First-principles data

r2SCAN+rVV10 run on Li2BeSiTe4 (I-4) finished: distance to the next valence band = 0.20 eV
r2SCAN+rVV10 run on C2H12N6O8S2Zn (I-42d) finished: distance to the next valence band = 0.00 eV
r2SCAN+rVV10 run on TcC3O3Cl (I-43m) finished: distance to the next valence band = 0.00 eV
r2SCAN run on Pb2CdTeO6 (C2/c) finished: distance to the next valence band = 0.00 eV
r2SCAN run on CuInMo2O8 (C2/c) finished: distance to the next valence band = 0.11 eV
r2SCAN run on Li2Ca2Si5O13 (P-1) finished: distance to the next valence band = 0.00 eV
r2SCAN+rVV10 run on K2CaCeSe4 (P2/m) finished: distance to the next valence band = 0.03 eV
r2SCAN+rVV10 run on C16H14Cl3N3O (P-1) finished: distance to the next valence band = 0.04 eV
r2SCAN run on Li3Sm2DySe6 (C2/m) finished: distance to the next valence band = 0.09 eV
r2SCAN run on Li3Y2ScSe6 (C2/m) finished: distance to the next valence band = 0.00 eV
r2SCAN run on LiYF4 (I41/a) finished: distance to the next valence band = 0.00 eV
r2SCAN+rVV10 run on La3CI5 (P-1) finished: distance to the next valence band = 1.20 eV
r2SCAN run on AgAsSeO6 (P312) finished: distance to the next valence band = 0.00 eV
r2SCAN run on GaAlO3 (Pna21) finished: distance to the next valence band = 0.00 eV
r2SCAN+rVV10 run on C7H11NO4S (P-1) finished: distance to the next valence band = 0.16 eV
r2SCAN+rVV10 run on C13H11ClF3NO2 (P-1) finished: distance to the next valence band = 0.12 eV
r2SCAN run on KPbInF6 (Imma) finished: distance to the next valence band = 0.45 eV
r2SCAN run on YGaO3 (R-3c) finished: distance to the next valence band = 0.04 eV
r2SCAN+rVV10 run on CaSn2I6 (R-3m) finished: distance to the next valence band = 0.02 eV
r2SCAN+rVV10 run on TlTbMgBr6 (P-31c) finished: distance to the next valence band = 0.46 eV
r2SCAN run on CsLaGe2O6 (C2/c) finished: distance to the next valence band = 0.00 eV
r2SCAN run on KBrF6 (R-3m) finished: distance to the next valence band = 1.45 eV
r2SCAN+rVV10 run on CsTiSbO4 (P21/m) finished: distance to the next valence band = 0.47 eV
r2SCAN run on Ba2NbN3 (C2/c) finished: distance to the next valence band = 0.01 eV
r2SCAN+rVV10 run on C40H16Br2N8O2 (C2) finished: distance to the next valence band = 0.27 eV
r2SCAN run on Pb4GaSb3O13 (R3m) finished: distance to the next valence band = 0.00 eV
r2SCAN run on Be4WO7 (F-43m) finished: distance to the next valence band = 0.00 eV
r2SCAN run on NaCa2AcO4 (I4/mmm) finished: distance to the next valence band = 0.00 eV
r2SCAN run on AlF3 (Pm-3m) finished: distance to the next valence band = 0.00 eV
r2SCAN+rVV10 run on Rb2NaPaSe4 (P2/m) finished: distance to the next valence band = 0.16 eV
r2SCAN+rVV10 run on Ga(NO2)(NO3)4 (I-4) finished: distance to the next valence band = 0.01 eV
r2SCAN+rVV10 run on Pb7SnTe8 (Fm-3m) finished: distance to the next valence band = 0.33 eV